Computed values

| compound | symmetry | method | number of electrons in occupied 5d states per Ce atom | mean energy of the filled cerium 5d states measured from the Fermi level [eV] | number of electrons in occupied 4f states per Ce atom | mean energy of the filled cerium 4f states measured from the Fermi level [eV] | number of electrons in occupied 3d states per Ni atom | mean energy of the filled nickel 3d states measured from the Fermi level [eV] |
|---|---|---|---|---|---|---|---|---|
| Ce$_{2}$NiIr | P2$_{1}$/m, no. 11 | r2SCAN | 2.5 | -2.47 | 1.0 | -1.00 | 8.8 | -2.06 |